Simulation summary

reaction Mo((CH3)3CN)2(N(CH3)2)2* → Mo((CH3)3CN)2(CH3NCH2)(N(CH3)2)* + H* on Mo(110) precovered with 9.1 O per nm², simulation cell of 1.75 nm² in the surface plane
functional: optB88-vdW//rev-vdW-DF2
remark: the same calculation in rev-vdW-DF2 missed its lab check on clean surfaces' barriers; the layer rearranges into a higher form than its reference, and a lower one may exist; the barrier may be too high, as the path starts above the reactants' lowest state
E_a from the adsorbed reactant: 0.58 eV

the reaction (CH3)2NNH2* → CH3N(CH2)NH2* + H* on Ru(0001) precovered with 1.9 (EtCp) per nm², 1.59 nm² cell
functional: rev-vdW-DF2
remark: this method missed its lab check on clean surfaces' barriers
E_a from the adsorbed reactant: 0.72 eV

the reaction Rh(cyclo[CCHCHCHCH])(C2H4)2* → Rh(C2H4)2* + cyclo[CCHCHCHCH]* on Rh(111)
functional: rev-vdW-DF2
remark: this method missed its lab check; the saddle has no imaginary mode on a rigid slab; the top lies below the separated reactants or products
E_a from the adsorbed reactant: 0.52 eV